Calculated properties

compound; system; theory; remark; reaction energy from separated reactants to product [eV]
clean GaN(101̄0); reaction Hf(NMe2)4 → Hf(NMe2)3* + NMe2* (dissociative adsorption), 0.99 nm² supercell; HSE06-D3(BJ)//r2SCAN+rVV10; "not checked against measurements; other bonds change too"; -4.55